{"formula": "In4SbPBi2", "sg": "I-4", "case": "(001) biaxial strain, ε_∥ = +3%, ε_⊥ = 0", "xc": "r²SCAN+rVV10", "energy relative to the unstrained cell [meV/atom]": 17.86, "mean in-plane stress, positive in tension [GPa]": 2.659}